Computed values

Within LAK on r2SCAN geometries, an O atom (bonded to 4 Zn; 3.00 Å from the defect) at interstitial H (charge +1; as a hydroxyl; nearest metals Zn at 2.2 Å, Ga at 2.5 Å, Zn at 2.5 Å, Zn at 2.9 Å and Ga at 3.0 Å) in amorphous Ga-Zn mixed oxide with a molar Ga-to-Zn ratio of 1:2 (remark: such values missed their lab check; a learned potential made the glass) is found to have a ¹⁷O QCC (C_Q) of -1.96 MHz.
An O atom (of a hydroxyl; neighbours Ga at 1.92 Å (which has 4 O), Ga at 2.13 Å (5 O), In at 2.42 Å (6 O); H at 0.991 Å; 0.99 Å from the defect) at interstitial H (charge -1; as a hydroxyl; nearest metals Ga at 2.4 Å, Ga at 2.5 Å, Ga at 2.6 Å, Ga at 2.6 Å and In at 2.8 Å) in amorphous In-Ga mixed oxide with a molar In-to-Ga ratio of 1:2 was studied in HSE06 on r2SCAN geometries (remark: such values missed their lab check; a learned potential made the glass; metals trap two of the electrons, and in HSE06 such forms are almost never as stable as charge +1; includes a lasting rearrangement of the glass), where its ¹⁷O QCC (C_Q) equals 4.58 MHz and its η (EFG) equals 0.73.
Within r2SCAN, an O atom (bonded to 1 In and 2 Ga; 3.76 Å from the defect) at interstitial H (charge +1; as a hydroxyl; nearest metals Ga at 2.4 Å, Ga at 2.5 Å, In at 2.5 Å, Ga at 2.7 Å and Ga at 3.3 Å) in amorphous In-Ga mixed oxide with a molar In-to-Ga ratio of 1:5 (remark: such values missed their lab check; a learned potential made the glass) is found to have a ¹⁷O QCC (C_Q) of 5.36 MHz and a η (EFG) of 0.87.
An O atom (bonded to 2 Ga and 1 Zn; 2.90 Å from the defect) at an O vacancy holding one H (charge +1; as H on metal; the missing O was bonded to 3 Ga; nearest metals Ga at 1.9 Å, Ga at 2.4 Å, Ga at 2.8 Å, Zn at 2.9 Å and Zn at 3.4 Å) in amorphous Ga-Zn mixed oxide with a molar Ga-to-Zn ratio of 1:1 was studied in r2SCAN (remark: such values missed their lab check; a learned potential made the glass), where its ¹⁷O QCC (C_Q) equals 4.73 MHz and its η (EFG) equals 0.81.